Computed values

Calculations on GaCd<sub>2</sub>AgSe<sub>2</sub>S<sub>2</sub> (space group Cm) with r²SCAN+rVV10 and r²SCAN yield an elastic constant (C46) of -1.7 GPa.